DFT results

- Ta2MoN3 (P-62m, no. 189), neutral V_N center, 36-atom simulation cell: SCAN+rVV10 mean density of states in a window of roughly ±0.4 eV centred on EF 0.414 states/eV per atom
- La2Ti13Se12 (C2/m), far pair: PBEsol mean density of states in a window of roughly ±0.4 eV centred on EF 0.750 states/eV per atom, defect–defect interaction energy (negative if attractive) -1.309 eV
- Cu3CdSn2O6 (P4mm, no. 99): rev-vdW-DF2 mean density of states in a window of roughly ±0.4 eV centred on EF 0.294 states/eV per atom
- In4Ga2As3Sb3 (Pm, no. 6): r2SCAN mean density of states in a window of roughly ±0.4 eV centred on EF 0.054 states/eV per atom
- Ir2Si (Pnma): N12 mean density of states in a window of roughly ±0.4 eV centred on EF 0.519 states/eV per atom
- Ca2Ru2BC (P4mm, no. 99): PBEsol mean density of states in a window of roughly ±0.4 eV centred on EF 0.655 states/eV per atom, arithmetic mean of the Voigt and Reuss shear moduli 33.87 GPa, E_VRH 77.01 GPa, energy relative to the composition-weighted average of CaRuB and CaRuC in their P4/nmm forms -5.757 meV/atom, polycrystalline P-wave velocity 4.293 km s⁻¹, transverse acoustic velocity vT in polycrystalline form 2.785 km s⁻¹
- Ti3CrTe8 (R-3m, no. 166): r2SCAN+rVV10 mean density of states in a window of roughly ±0.4 eV centred on EF 0.341 states/eV per atom, electron spin polarization in an energy window around EF 13.23 %, largest local spin magnetic moment μ_spin 3.066 μB
- LaNi3Zn2 (P6/mmm): r2SCAN mean density of states in a window of roughly ±0.4 eV centred on EF 0.504 states/eV per atom